DFT results

r2SCAN with HSE06 band edges predicts that aluminum incorporated on the germanium sublattice in double perovskite GeLa2MgO6 has a ZPL (e⁻ capture at q = 0) of 5.10 eV, a Franck–Condon relaxation energy on electron trapping by the 0 charge state of 1.29 eV, an avg. phonon energy (e⁻ capture at q = 0) of 59 meV, a lower limit of the Huang-Rhys parameter for electron capture at q = 0 of 22.0, a classical energy barrier to non-radiative electron capture by the defect in charge state 0 of 2.82 eV and a luminescence band maximum for radiative capture of an electron by the defect with charge 0 of 3.81 eV.